Q: What does DFT-HSE06 give for Se substituting for Sn in Sr2SnO4 [P42/ncm] (1 in 4)?
A: The unit-cell parameter a is 5.757 Å, the cell length c is 12.44 Å, the mean dopant-site bond length (CN = 6) is 2.027 Å and the volumetric strain based on volume per atom is -0.681 %.

Q: What does DFT-r2SCAN give for gallium on the indium site (GaIn) in CaInLaZn [#216] (1 in every 8 substituted)?
A: The unit-cell parameter a is 7.619 Å, the mean dopant-site bond length (CN = 8) is 3.220 Å and the volumetric strain based on volume per atom is -1.082 %.

Task: estimate the DFT-r2SCAN result for Ge₂PtRh [#31].
Answer: unit-cell parameter a 3.627 Å, b 5.555 Å, cell length c 6.242 Å, density ρ 11.70 g/cm^3, mean nearest-neighbour distance 2.470 Å and separation of the closest pair of atoms 2.458 Å

Q: What does DFT-r2SCAN give for phosphorus on the antimony site (PSb) (8-fold site) in CaSb₂Zn₂ [#38] (1 in every 12 substituted)?
A: The unit-cell parameter a is 4.325 Å, the b is 4.257 Å, the cell length c is 13.77 Å, the mean dopant-site bond length (CN = 8) is 2.867 Å and the volumetric strain based on volume per atom is -2.015 %.

In experiments on GeNi2 (P63/mmc), a = 3.96 Å (NiAs type).
Q: What does DFT-r2SCAN give for GeNi₂ [#194]?
A: The unit-cell parameter a is 3.980 Å and the cell length c is 5.031 Å.

Q: What does DFT-r2SCAN give for PtSr₃ [#167]?
A: The unit-cell parameter a is 7.446 Å, the cell length c is 21.43 Å, the density ρ is 4.433 g/cm^3, the mean nearest-neighbour distance is 3.018 Å and the average distance from Pt to its 6 nearest neighbors is 3.018 Å.

Q: What does DFT-HSE06 give for S substituting for O (next to 2 Ti) in BaTiO3 [Amm2] (1 in 24) (remark: doubtful: the cells may differ in a second way, such as a distortion that only some of them made, so their differences needn't come from the stated change)?
A: The unit-cell parameter a is 4.115 Å, the b is 5.706 Å and the cell length c is 5.751 Å.

Task: estimate the DFT-r2SCAN result for AsBiLaNi₂ [#129].
Answer: unit-cell parameter a 4.466 Å, cell length c 9.805 Å, density ρ 9.176 g/cm^3, mean nearest-neighbour distance 2.645 Å and separation of the closest pair of atoms 2.411 Å